Calculated properties

compound  symmetry  functional  result  experimental value
La2Fe2I  P6_3/mmc, No. 194  DFT (PBE)  density 6.57 g/cm^3; decomposition energy (negative if stable) -39 meV atom⁻¹; cohesive energy per atom 4.41 eV/atom; DOS at EF 0.58 per eV per atom  -
YBeB2  P6_3/mmc, No. 194  r2SCAN meta-GGA  density 4.10 g/cm^3; cohesive energy per atom 5.23 eV/atom; DOS at EF 0.303 per eV per atom  -
Li2AlB2  P-6m2  DFT (PBE)  density 1.67 g/cm^3; decomposition energy (negative if stable) 111 meV atom⁻¹; cohesive energy per atom 3.94 eV/atom; DOS at EF 0.25 per eV per atom  -
Mg(OH)2  Fdd2, No. 43  r2SCAN+D3  density 2.67 g/cm^3; decomposition energy (negative if stable) 41 meV atom⁻¹  Mg(OH)2 (brucite, P-3m1): density 2.377 g/cm³ (X-ray)
LaTi2Be9  R-3m, No. 166  DFT (PBE)  density 3.68 g/cm^3; decomposition energy (negative if stable) 149 meV atom⁻¹; cohesive energy per atom 4.07 eV/atom; DOS at EF 0.49 per eV per atom  -
FeCr2O7  C2, No. 5  r2SCAN+U  density 3.30 g/cm^3; decomposition energy (negative if stable) 49 meV atom⁻¹  -
LaRh2Ge2  I4/mmm, No. 139  DFT (PBE)  density 8.58 g/cm^3; decomposition energy (negative if stable) -40 meV atom⁻¹; cohesive energy per atom 5.53 eV/atom; DOS at EF 0.56 per eV per atom  -
CaFe2O5  C2/c, No. 15  r2SCAN meta-GGA  density 4.20 g/cm^3; decomposition energy (negative if stable) 54 meV atom⁻¹; cohesive energy per atom 5.10 eV/atom  -
CsAsO3  Pbcm, No. 57  r2SCAN meta-GGA  density 4.41 g/cm^3; decomposition energy (negative if stable) 30 meV atom⁻¹; cohesive energy per atom 4.06 eV/atom  -
Cs3AgSe  Pnma, No. 62  r2SCAN meta-GGA  density 3.41 g/cm^3; decomposition energy (negative if stable) 126 meV atom⁻¹; cohesive energy per atom 2.13 eV/atom  -
Fr3NiCl5  P21/m  r2SCAN+U  density 4.99 g/cm^3; decomposition energy (negative if stable) 22 meV atom⁻¹  -
ordered Cs0.5Rb0.5I  P4/mmm, No. 123  r2SCAN+rVV10  density 4.44 g/cm^3; decomposition energy (negative if stable) 3 meV atom⁻¹; cohesive energy per atom 2.88 eV/atom  -